Simulation summary

Q: What does r²SCAN give for a freestanding 0.69-nm-thick (100)-oriented thin film of AsNb [#109] (4 atomic planes, ordered array of 2.4 Cl adatoms per nm² on the upper surface)?
A: The height of Cl above the film's highest atom is 1.43 Å and the shortest distance from adsorbed Cl to Nb is 2.57 Å.